First-principles data

LAK on r²SCAN geometries predicts that an In atom (bonded to 6 O; 3.97 Å from the defect) at an O vacancy holding one H (charge -1; as H on metal; the missing O was bonded to 3 In; nearest metals In at 1.7 Å, In at 1.9 Å, In at 2.4 Å, Ga at 3.4 Å and In at 3.4 Å) in amorphous In-Ga oxide (In:Ga = 1:1) (remark: such values missed their lab check, which had only other elements; a learned potential made the glass; metals trap two of the electrons, and in HSE06 such forms are almost never as stable as charge +1) has a quadrupole coupling C_Q of ¹¹⁵In of 218 MHz.